Simulation summary

With r²SCAN+rVV10, we obtain for the reaction Ti-O + H2 → Ti-H + H-O of one molecule with one Ti-O bond in non-crystalline SrTiO₃ (at one 1.98 Å bond picked for a low transition state, with the attacked Ti bonded to 5 O, and the leaving O to 3 Ti and 1 Sr at angles of 96°, 107° and 156° to the bond) (remark: a learned potential made the glass; other bonds change too) a ZPE correction to the energy of the unreacted molecule next to the bond (relative to the free gas and bare glass) of 0.19 eV.